DFT results

With TASK, we obtain for an O vacancy near the interface of amorphous SiO2 on amorphous InGaZnO4 (5.6 Å into the amorphous SiO2 from interface 2) (remark: one site in one model; shallow levels aren't counted) a most stable defect charge state with the Fermi energy at the amorphous InGaZnO4 valence-band edge of 2 e and a thermodynamically stable charge state for EF at the a-InGaZnO4 CBM of 0.00 e.